First-principles data

We ran SevenNet-l3i5 (machine-learned potential) on trigonal GaBP2 (No. 156) (+2% (0001) biaxial strain) and found that its atomic volume is 16 Å3/atom.